Computed values

binary-encounter-Bethe (BEB) theory on G0W0 levels//ωB97X-D3(BJ) gives gaseous SiF4 (name: silicon tetrafluoride) (remark: not checked against measurements) a Maxwellian electron-impact ionization rate coefficient at T<sub>e</sub> = 2 eV of 6.8e-18 m³/s, a Maxwellian electron-impact ionization rate coefficient at T<sub>e</sub> = 3 eV of 1.6e-16 m³/s, a Maxwellian electron-impact ionization rate coefficient at T<sub>e</sub> = 5 eV of 2.4e-15 m³/s and a Maxwellian electron-impact ionization rate coefficient at T<sub>e</sub> = 10 eV of 2.3e-14 m³/s.